Computed values

| Compound | Theory | Remark | Result |
|---|---|---|---|
| the reaction CuCl* + B* → Cu* + BCl* on Cu(111) | rev-vdW-DF2 | the saddle is only one stage's, and another may be higher; DFT didn't follow the whole path | stretched Cu-Cl bond length in the TS geometry (bond breaking) 2.12 Å; TS Cl···B distance (bond formation) 2.81 Å; TS imaginary mode frequency with a frozen slab (absolute value) 79 cm⁻¹; total net Bader charge of the adsorbed species in the TS geometry -0.15 e |
| surface reaction AlH2(ads) + CuCl(ads) → AlH2Cl(ads) + Cu(ads) on Al-terminated θ-CuAl2(001) | rev-vdW-DF2 | the saddle is only one stage's, and another may be higher; DFT didn't follow the whole path | stretched Cu-Cl bond length in the TS geometry (bond breaking) 2.16 Å; TS Al···Cl distance (bond formation) 3.28 Å; TS imaginary mode frequency with a frozen slab (absolute value) 54 cm⁻¹; total net Bader charge of the adsorbed species in the TS geometry -1.54 e; ΔE_ZPE‡ for the forward reaction 0.00 eV |